Calculations on the (110) surface of Sc4NiCu3 (P4/mmm) (4.5 Å film) with DFT-r2SCAN yield an electronic DOS in a window of about ±0.2 eV centered on the Fermi energy of 0.944 states/eV per atom. With vdW-DF-C09, we obtain for a (101) film of ScAgAs$_{2}$ (about 11 Å thick (on the ordered crystal's own axes), with Li for the outermost Ag) an electron work function of 2.9 eV. Calculations on Zn substituting for Mn in V2MoMn (Fm-3m) (1 in 8) with DFT-PBEsol yield an electronic DOS in a window of about ±0.4 eV centered on the Fermi energy of 0.703 states/eV per atom. With DFT (LDA), we obtain for a MgAgCu$_{2}$(100) slab (I4/mmm) (3.8 Å film) an electronic DOS in a window of about ±0.2 eV centered on the Fermi energy of 0.398 states/eV per atom. With DFT-r2SCAN, we obtain for MgHg$_{2}$Te$_{3}$ (Cc) a theoretical width of the largest electronic gap close to E$_{F}$ of 0.643 eV and a theoretical E$_{gap}$ (HOMO-LUMO) of 0.643 eV. With DFT-PBEsol, we obtain for ordered InP$_{0.2}$As$_{0.8}$ (I4/mmm) an electronic DOS in a window of about ±0.2 eV centered on the Fermi energy of 0.536 states/eV per atom, a shear modulus (VRH average) of 33.51 GPa, an aggregate Young's modulus Y (VRH) of 87.26 GPa, an elastic stiffness coefficient c$_{11}$ of 120.7 GPa, an elastic stiffness coefficient c$_{12}$ of 66.88 GPa and an elastic stiffness coefficient c$_{13}$ of 32.31 GPa. Calculations on AgZn$_{2}$AlSe$_{4}$ (I$\bar{4}$2m) with HISS yield a theoretical width of the largest electronic gap close to E$_{F}$ of 2.659 eV and a theoretical E$_{gap}$ (HOMO-LUMO) of 2.659 eV. Calculations on Sb on the P site (site 3 of 5) in ordered NbAs$_{0.375}$P$_{0.625}$ (Pmm2) (10% Sb) with DFT-PBEsol yield an electronic DOS in a window of about ±0.4 eV centered on the Fermi energy of 0.289 states/eV per atom.